Computed values

According to harmonic transition-state theory on RPBE//rev-vdW-DF2, the cyclo[CH(SiI₂)CHCHCHCH](a) → cyclo[CH(SiI)CHCHCHCH](a) + I(a) step on a NbSi₂(101̄2) slab with Si termination (remark: a bond is so stretched that an adsorbate may be little more than its pieces) has a log10 of the forward rate constant in s⁻¹ (200 °C) of 11.3, a log10 of the forward rate constant in s⁻¹ (300 °C) of 11.4 and a log10 of the forward rate constant in s⁻¹ (400 °C) of 11.5.
According to harmonic transition-state theory on r²SCAN+rVV10//rev-vdW-DF2, the decomposition of adsorbed CH₃CC to adsorbed CH₂CC and adsorbed H on the nitrogen-terminated (101̄1) face of ε-TaN (remark: the same calculation in rev-vdW-DF2 missed its lab check on barriers) has a log10 of the forward rate constant in s⁻¹ (200 °C) of 7.6, a log10 of the forward rate constant in s⁻¹ (300 °C) of 8.6, a log10 of the forward rate constant in s⁻¹ (400 °C) of 9.3 and a log10 of the backward rate constant in s⁻¹ (300 °C, per site at unit coverages) of 1.0.
According to harmonic transition-state theory on rev-vdW-DF2, the dissociation of adsorbed Al(CH₃)₂Cl₂ into adsorbed Al(CH₃)₂Cl and Cl on the Al/Rh-terminated RhAl(110) surface (remark: this method missed its lab check on barriers; no saddle was found on the path) has a log10 of the forward rate constant in s⁻¹ (200 °C) of 10.4, a log10 of the forward rate constant in s⁻¹ (300 °C) of 10.7, a log10 of the forward rate constant in s⁻¹ (400 °C) of 10.9 and a log10 of the backward rate constant in s⁻¹ (300 °C, per site at unit coverages) of 7.9.
At the harmonic transition-state theory on optB88-vdW//rev-vdW-DF2 level, the reaction Co(Cp)* → Co(cyclo[CCHCHCHCH])* + H* on Si-terminated CoSi2(111) precovered with 2.0 Co(Cp) per nm² (periodic surface cell of 1.49 square nanometres) (remark: the same calculation in rev-vdW-DF2 missed its lab check on clean surfaces' barriers; only an estimate, as no saddle converged) shows a log10 of the forward rate constant in s⁻¹ (200 °C) of -5.2, a log10 of the forward rate constant in s⁻¹ (300 °C) of -2.0, a log10 of the forward rate constant in s⁻¹ (400 °C) of 0.3 and a log10 of the backward rate constant in s⁻¹ (300 °C, per site at unit coverages) of 1.9.
At the harmonic transition-state theory on RPBE//rev-vdW-DF2 level, the elementary step RuO₃* → RuO₂* + O* on Si-covered Ru(0001) with 15.7 preadsorbed Si atoms per nm² (periodic surface cell of 1.02 square nanometres) (remark: the surface itself rearranges; an adsorbed state may be short-lived; the barrier may be far too high, as the path may not begin at the reactant's lowest pose; the layer is metastable; only an estimate, as no saddle converged) shows a log10 of the forward rate constant in s⁻¹ (200 °C) of 11.8, a log10 of the forward rate constant in s⁻¹ (300 °C) of 12.1 and a log10 of the forward rate constant in s⁻¹ (400 °C) of 12.3.
At the harmonic transition-state theory on rev-vdW-DF2 level, AlBrCl₂(ads) → AlCl₂(ads) + Br(ads) on Al-terminated Al₃Ti(110) (remark: this method missed its lab check on barriers) shows a log10 of the forward rate constant in s⁻¹ (200 °C) of 11.0, a log10 of the forward rate constant in s⁻¹ (300 °C) of 11.3, a log10 of the forward rate constant in s⁻¹ (400 °C) of 11.5, a log10 of the backward rate constant in s⁻¹ (300 °C, per site at unit coverages) of 11.8 and a log10 of the reaction probability per collision from the gas (300 °C) of 0.0.
According to harmonic transition-state theory on RPBE//rev-vdW-DF2, cyclo[C(CH₂)CHCHCHCHCH]* + O* → cyclo[C(CH)CHCHCHCHCH]* + OH* on Mo(110) has a log10 of the forward rate constant in s⁻¹ (200 °C, per site at unit coverages) of -2.9, a log10 of the forward rate constant in s⁻¹ (300 °C, per site at unit coverages) of -0.2, a log10 of the forward rate constant in s⁻¹ (400 °C, per site at unit coverages) of 1.7 and a log10 of the backward rate constant in s⁻¹ (300 °C, per site at unit coverages) of 9.1.
According to harmonic transition-state theory on rev-vdW-DF2, direct dissociation of CF* to adsorbed C and adsorbed F over W(110) (remark: this method missed its lab check on barriers) has a log10 of the forward rate constant in s⁻¹ (200 °C) of 5.5, a log10 of the forward rate constant in s⁻¹ (300 °C) of 6.7, a log10 of the forward rate constant in s⁻¹ (400 °C) of 7.6 and a log10 of the backward rate constant in s⁻¹ (300 °C, per site at unit coverages) of -4.9.
According to harmonic transition-state theory on rev-vdW-DF2, the reaction Al(CH3)3* → Al(CH3)2* + CH3* on Al-terminated RuAl(100) precovered with 22.3 Ru per nm² (1.07 nm² cell) (remark: this method missed its lab check on clean surfaces' barriers; the program warned about an electronic state; an adsorbed state may be short-lived; it may split as it lands; the layer is metastable; no saddle was found on the path; may be too fast, as any rise to the separated fragments isn't counted) has a log10 of the forward rate constant in s⁻¹ (200 °C) of 12.7, a log10 of the forward rate constant in s⁻¹ (300 °C) of 13.0 and a log10 of the forward rate constant in s⁻¹ (400 °C) of 13.1.
According to harmonic transition-state theory on r²SCAN+rVV10//rev-vdW-DF2, the reaction Co(tmeda)Cl* + Al(CH3)3Cl* → Co(tmeda)(CH3)Cl* + Al(CH3)2Cl* on Al/Co-terminated CoAl(110) (tmeda: tetramethylethylenediamine) (remark: the same calculation in rev-vdW-DF2 missed its lab check on barriers; the energy of spin polarization is rev-vdW-DF2's; may be too high, as its change with spin is borrowed; a lower minimum lies just before the saddle; only an estimate, as no saddle converged; the slab's lower magnetic state isn't used) has a log10 of the forward rate constant in s⁻¹ (200 °C, per site at unit coverages) of 5.1, a log10 of the forward rate constant in s⁻¹ (300 °C, per site at unit coverages) of 6.1 and a log10 of the forward rate constant in s⁻¹ (400 °C, per site at unit coverages) of 6.8.
At the harmonic transition-state theory on RPBE//rev-vdW-DF2 level, CH₃CH(ads) → CH₃C(ads) + H(ads) on Ni-terminated δ-Ni₂Si(100) (axes b < a < c) shows a log10 of the forward rate constant in s⁻¹ (200 °C) of 6.1, a log10 of the forward rate constant in s⁻¹ (300 °C) of 7.3, a log10 of the forward rate constant in s⁻¹ (400 °C) of 8.2 and a log10 of the backward rate constant in s⁻¹ (300 °C, per site at unit coverages) of 9.8.
At the harmonic transition-state theory on RPBE//rev-vdW-DF2 level, the reaction ScCp2Cl* + AlI2* → ScCp2* + AlClI2* on Al/Sc-terminated Al3Sc(111) shows a log10 of the forward rate constant in s⁻¹ (200 °C, per site at unit coverages) of 6.6, a log10 of the forward rate constant in s⁻¹ (300 °C, per site at unit coverages) of 7.7, a log10 of the forward rate constant in s⁻¹ (400 °C, per site at unit coverages) of 8.4 and a log10 of the backward rate constant in s⁻¹ (300 °C, per site at unit coverages) of 11.4.